{"compound": "GeSiO4", "space_group": "Cmmm", "system": "-0.8% uniaxial strain along [100]", "method": "PBEsol", "effective mass of electrons [m_0]": 0.35}
{"compound": "AlGaIn₂O₆", "space_group": "P6̄m2", "system": "[0001]–[112̄0] shear strain: +3%", "method": "PBE", "effective mass of electrons [m_0]": 0.22}
{"compound": "LiAgCl2", "space_group": "R-3m", "method": "PBE", "effective mass of electrons [m_0]": 0.39}
{"compound": "zirconium tetrachloride", "space_group": "P2/c", "method": "r²SCAN", "remark": "doubtful", "effective mass of electrons [m_0]": 3.23}
{"compound": "GaN₄ScY₂", "space_group": "R3̄m", "method": "PBEsol", "effective mass of electrons [m_0]": 0.30}
{"compound": "sapphire (alumina)", "system": "biaxial ε∥ = -3.6%, (0001) plane", "method": "PBEsol", "effective mass of electrons [m_0]": 0.40}
{"compound": "bromine trifluoride", "space_group": "Cmc2₁", "system": "biaxial ε∥ = +1%, (001) plane", "method": "PBE+D3", "effective mass of electrons [m_0]": 1.53}
{"compound": "Mg₂O₆SiZr", "space_group": "R3", "system": "in the Mg₂TiSiO₆ lattice", "method": "r²SCAN", "remark": "doubtful", "effective mass of electrons [m_0]": 2.28}
{"compound": "BaO₆SrZr₂", "space_group": "Fm3̄m", "method": "r²SCAN", "effective mass of electrons [m_0]": 0.51}
{"compound": "Ba₂O₆ScTa", "space_group": "Pmm2", "system": "ε = +3% along [100], all other strain components zero", "method": "r²SCAN", "remark": "doubtful", "effective mass of electrons [m_0]": 0.61}
{"compound": "GeO₈SiZr₂", "space_group": "P4̄m2", "system": "biaxial ε∥ = +3%, (100) plane", "method": "LDA", "effective mass of electrons [m_0]": 0.78}
{"compound": "AlO₆ScY₂", "space_group": "R3", "method": "PBEsol", "effective mass of electrons [m_0]": 2.01}
{"compound": "AgBr₂F₃Na₄", "space_group": "Immm", "method": "r²SCAN", "effective mass of electrons [m_0]": 0.57}
{"compound": "Li2TaAsO6", "space_group": "R3", "system": "+2.4% biaxial strain in the (0001) plane", "method": "PBE", "effective mass of electrons [m_0]": 0.67}
{"compound": "BaO₂STi", "space_group": "P4/mmm", "method": "PBEsol", "effective mass of electrons [m_0]": 0.36}
{"compound": "m-hafnium oxide", "system": "uniaxial strain ε = -1.5% along [010]", "method": "vdW-DF-cx", "effective mass of electrons [m_0]": 1.76}
{"compound": "F₂In₂O₅Pb₃", "space_group": "I4/mmm", "method": "r²SCAN", "effective mass of electrons [m_0]": 0.50}
{"compound": "Mo₄S₃Se₄Te", "space_group": "P3m1", "method": "GFN1-xTB (tight binding)", "remark": "doubtful: it relaxed to a cell whose proportions differ from the given one's by over 8%", "effective mass of electrons [m_0]": 1.23}
{"compound": "KNiPS₄", "space_group": "P4₂/mnm", "method": "TPSS", "effective mass of electrons [m_0]": 1.06}
{"compound": "SeTeW", "system": "two-dimensional (2D) nanosheet, biaxial strain ε∥ = +1%", "method": "WC", "effective mass of electrons [m_0]": 0.36}
{"compound": "K2PtC2", "space_group": "P-3m1", "system": "+2% biaxial strain in the (0001) plane", "method": "PBE", "effective mass of electrons [m_0]": 0.26}
{"compound": "WMoO6", "space_group": "P4cc", "system": "+1% biaxial strain in the (001) plane", "method": "r²SCAN", "remark": "doubtful", "effective mass of electrons [m_0]": 0.26}
{"compound": "AgAu₂Br₈Li", "space_group": "P1̄", "method": "r²SCAN", "effective mass of electrons [m_0]": 0.85}
{"compound": "MoSe₇TeW₃", "space_group": "P3m1", "method": "rev-vdW-DF2", "effective mass of electrons [m_0]": 0.56}